With DFT-PBEsol, we obtain for the (101) surface of PrFe2Si2 (I4/mmm) (3.6 Å film) a mean distance to the closest neighbouring atom of 2.094 angstrom, a slab thickness d between the centres of the outermost atoms of 2.878 angstrom and a shortest nearest-neighbor distance of 2.053 angstrom.
With DFT-PBEsol, we obtain for the (110) surface of monoclinic TiTa2Te4 (C2/m) (10.4 Å thick) a mean distance to the closest neighbouring atom of 2.707 angstrom, a slab thickness d between the centres of the outermost atoms of 9.569 angstrom and a shortest nearest-neighbor distance of 2.626 angstrom.
With DFT-PBEsol, we obtain for the (10-11) surface of rhombohedral MnPt2Al4 (R-3m) (10.8 Å thick) a mean distance to the closest neighbouring atom of 2.490 angstrom, a slab thickness d between the centres of the outermost atoms of 9.786 angstrom and a shortest nearest-neighbor distance of 2.421 angstrom.
With DFT-PBEsol, we obtain for a thin film exposing the (101) face of Y4ZnAl (about 10 Å thick, with lutetium in place of the outermost yttrium) a mean distance to the closest neighbouring atom of 3.008 angstrom, a thickness excluding van der Waals radii of 8.931 angstrom and a nearest-neighbor distance between a substituted site and the rest of the film of 2.911 angstrom.
With DFT-r2SCAN, we obtain for the (010) surface of orthorhombic MnFeB2 (Amm2) (4.3 Å thick) a mean distance to the closest neighbouring atom of 1.941 angstrom, a slab thickness d between the centres of the outermost atoms of 2.950 angstrom and a shortest nearest-neighbor distance of 1.719 angstrom.
With DFT-PBEsol, we obtain for the (010) surface of monoclinic Mn2Al3Si2 (Cm) (7.5 Å thick) a mean distance to the closest neighbouring atom of 2.420 angstrom, a slab thickness d between the centres of the outermost atoms of 6.813 angstrom and a shortest nearest-neighbor distance of 2.334 angstrom.
Calculations on the (010) surface of La2IrPd (Amm2) (5.9 Å film) with DFT-r2SCAN yield a mean distance to the closest neighbouring atom of 2.780 angstrom, a slab thickness d between the centres of the outermost atoms of 4.168 angstrom and a shortest nearest-neighbor distance of 2.470 angstrom.
Calculations on the (110) surface of cubic TiNb2Mo (F-43m) (4.5 Å thick) with DFT-r2SCAN yield a mean distance to the closest neighbouring atom of 2.601 angstrom, a slab thickness d between the centres of the outermost atoms of 2.211 angstrom and a shortest nearest-neighbor distance of 2.561 angstrom.
With DFT-PBEsol, we obtain for the (11-20) surface of trigonal TaAlN2 (P3m1) (4.7 Å thick) a mean distance to the closest neighbouring atom of 1.869 angstrom, a slab thickness d between the centres of the outermost atoms of 3.181 angstrom and a shortest nearest-neighbor distance of 1.811 angstrom.
With DFT-HSE06, we obtain for the (100) surface of tetragonal Cd5SSe4 (I-4m2) (8.5 Å thick) a mean distance to the closest neighbouring atom of 2.572 angstrom, a slab thickness d between the centres of the outermost atoms of 6.976 angstrom and a shortest nearest-neighbor distance of 2.484 angstrom.
Calculations on the (010) surface of YScO4 (Cm) (5.3 Å film) with DFT-HSE06 yield a mean distance to the closest neighbouring atom of 1.865 angstrom, a slab thickness d between the centres of the outermost atoms of 3.721 angstrom and a shortest nearest-neighbor distance of 1.425 angstrom.
Calculations on the (111) surface of UAl3 (Pm-3m) (9.7 Å film) with DFT-PBEsol (remark: not the ground state; doubtful) yield a mean distance to the closest neighbouring atom of 2.881 angstrom, a slab thickness d between the centres of the outermost atoms of 7.178 angstrom and a shortest nearest-neighbor distance of 2.795 angstrom.
With DFT-r2SCAN, we obtain for the (101) surface of tetragonal Hf4InSn (P4/mcc) (8.6 Å thick) a mean distance to the closest neighbouring atom of 2.918 angstrom, a slab thickness d between the centres of the outermost atoms of 7.241 angstrom and a shortest nearest-neighbor distance of 2.878 angstrom.
Calculations on the (010) surface of monoclinic CoCu3 (C2/m) (7.4 Å thick) with DFT-r2SCAN yield a mean distance to the closest neighbouring atom of 2.428 angstrom, a slab thickness d between the centres of the outermost atoms of 6.120 angstrom and a shortest nearest-neighbor distance of 2.320 angstrom.
With DFT-r2SCAN, we obtain for the (11-20) surface of hexagonal Ag3Al (P-6m2) (5.8 Å thick) a mean distance to the closest neighbouring atom of 2.696 angstrom, a slab thickness d between the centres of the outermost atoms of 4.128 angstrom and a shortest nearest-neighbor distance of 2.652 angstrom.
Calculations on the (110) surface of orthorhombic RuSn4 (Ccce) (10.9 Å thick) with DFT-PBEsol yield a mean distance to the closest neighbouring atom of 2.668 angstrom, a slab thickness d between the centres of the outermost atoms of 9.986 angstrom and a shortest nearest-neighbor distance of 2.610 angstrom.
Calculations on the (010) surface of monoclinic CaAg3Ga3 (P21/m) (6.5 Å thick) with DFT-PBEsol yield a mean distance to the closest neighbouring atom of 2.690 angstrom, a slab thickness d between the centres of the outermost atoms of 4.888 angstrom and a shortest nearest-neighbor distance of 2.577 angstrom.
With DFT-r2SCAN, we obtain for the (110) surface of tetragonal Rh3NiGa2 (P4/mmm) (8.4 Å thick) a mean distance to the closest neighbouring atom of 2.520 angstrom, a slab thickness d between the centres of the outermost atoms of 6.638 angstrom and a shortest nearest-neighbor distance of 2.475 angstrom.
Calculations on a freestanding sheet of monoclinic ZrBrCl (P21/m) (layer count 1) with HSE06+D3 yield a mean distance to the closest neighbouring atom of 2.654 angstrom, a thickness excluding van der Waals radii of 3.781 angstrom, a lattice parameter a of 3.381 angstrom and a cell parameter along the b axis of 6.347 angstrom.
With DFT-PBEsol, we obtain for the (100) surface of tetragonal CoIn5 (I4/mcm) (6.9 Å thick) a mean distance to the closest neighbouring atom of 2.619 angstrom, a slab thickness d between the centres of the outermost atoms of 5.929 angstrom and a shortest nearest-neighbor distance of 2.565 angstrom.
With DFT-PBEsol, we obtain for a thin film exposing the (100) face of Pd2AuIn2 (approximately 11 Å thick, indexed in the ordered unit cell, with Cu on the outermost In sites) a mean distance to the closest neighbouring atom of 2.657 angstrom, a thickness excluding van der Waals radii of 9.818 angstrom and a nearest-neighbor distance between a substituted site and the rest of the film of 2.574 angstrom.
Calculations on the (100) surface of Ta3Mo (C2/m) (4.6 Å film) with DFT-r2SCAN yield a mean distance to the closest neighbouring atom of 2.644 angstrom, a slab thickness d between the centres of the outermost atoms of 2.118 angstrom and a shortest nearest-neighbor distance of 2.621 angstrom.
With DFT-r2SCAN, we obtain for the (10-10) surface of W2Fe3P (P63/mmc) (8.2 Å film) a mean distance to the closest neighbouring atom of 2.420 angstrom, a slab thickness d between the centres of the outermost atoms of 7.060 angstrom and a shortest nearest-neighbor distance of 2.264 angstrom.
With DFT-r2SCAN, we obtain for the (11-20) surface of rhombohedral Sc4Au3In (R-3m) (12.0 Å thick) a mean distance to the closest neighbouring atom of 2.829 angstrom, a slab thickness d between the centres of the outermost atoms of 10.55 angstrom and a shortest nearest-neighbor distance of 2.711 angstrom.